Simulation summary

| formula | symmetry | system | method | volume [Å³/atom] |
|---|---|---|---|---|
| Ag8CuSn3 | P3m1 | under an applied pressure of 1 GPa | r2SCAN+D3(BJ) | 18.6 |
| Mn2Ni3Ge | P6_3/mmc | - | r²SCAN | 12.5 |